Simulation summary

According to r2SCAN meta-GGA, Ce₅Sn₃ (P6₃/mcm, #193) has an electrons per atom (filled shells, Ce 5d) of 2.1, a band centre from the Fermi level (filled shells, Ce 5d) of -1.49 eV, an electrons per atom (filled shells, Ce 4f) of 1.1, a band centre from the Fermi level (filled shells, Ce 4f) of -0.43 eV, an electrons per atom (filled shells, Sn 5s) of 1.3 and a band centre from the Fermi level (filled shells, Sn 5s) of -6.91 eV.

At the r2SCAN meta-GGA level, CuZnCr₄Se₈ (F4̄3m, #216) shows an electrons per atom (filled shells, Se 4p) of 4.7 and a band centre from the Fermi level (filled shells, Se 4p) of -2.97 eV.

According to r2SCAN meta-GGA, Ca₂LaCu₆ (P6/mmm, #191) has an electrons per atom (filled shells, La 5d) of 2.5, a band centre from the Fermi level (filled shells, La 5d) of -2.40 eV, an electrons per atom (filled shells, La 4f) of 0.2, a band centre from the Fermi level (filled shells, La 4f) of -2.01 eV, an electrons per atom (filled shells, Cu 3d) of 9.8 and a band centre from the Fermi level (filled shells, Cu 3d) of -3.09 eV.

At the r2SCAN meta-GGA level, Cu₅GaGe (Cmcm, #63) shows an electrons per atom (filled shells, Cu 3d) of 9.7, a band centre from the Fermi level (filled shells, Cu 3d) of -3.37 eV, an electrons per atom (filled shells, Ga 4s) of 1.3, a band centre from the Fermi level (filled shells, Ga 4s) of -7.17 eV, an electrons per atom (filled shells, Ga 4p) of 2.7 and a band centre from the Fermi level (filled shells, Ga 4p) of -4.00 eV.

At the r2SCAN meta-GGA level, La2Cu4ZnAl3 (P-4m2) shows an electrons per atom (filled shells, La 5d) of 2.4, a band centre from the Fermi level (filled shells, La 5d) of -2.12 eV, an electrons per atom (filled shells, La 4f) of 0.1, a band centre from the Fermi level (filled shells, La 4f) of -1.72 eV, an electrons per atom (filled shells, Cu 3d) of 9.7 and a band centre from the Fermi level (filled shells, Cu 3d) of -3.29 eV.

According to r²SCAN+rVV10, C8H15ClN2O (P-1) has an electrons per atom (filled shells, C 2p) of 2.8, a band centre from the valence band top (filled shells, C 2p) of -5.40 eV, an electrons per atom (filled shells, H 1s) of 0.7, a band centre from the valence band top (filled shells, H 1s) of -5.39 eV, an electrons per atom (filled shells, O 2p) of 4.3 and a band centre from the valence band top (filled shells, O 2p) of -3.56 eV.

According to r²SCAN+U, BaCo₂(PO₄)₂ (P2₁/c, #14) has an electrons per atom (filled shells, Ba 5p) of 6.0, a band centre from the valence band top (filled shells, Ba 5p) of -10.93 eV, an electrons per atom (filled shells, Co 3d) of 7.2, a band centre from the valence band top (filled shells, Co 3d) of -2.39 eV, an electrons per atom (filled shells, P 3p) of 1.0 and a band centre from the valence band top (filled shells, P 3p) of -5.63 eV.

At the r2SCAN meta-GGA level, La2Ru2Ga3 (P-1) shows an electrons per atom (filled shells, La 5d) of 2.1, a band centre from the Fermi level (filled shells, La 5d) of -2.55 eV, an electrons per atom (filled shells, La 4f) of 0.2, a band centre from the Fermi level (filled shells, La 4f) of -1.52 eV, an electrons per atom (filled shells, Ru 4d) of 7.4 and a band centre from the Fermi level (filled shells, Ru 4d) of -2.05 eV.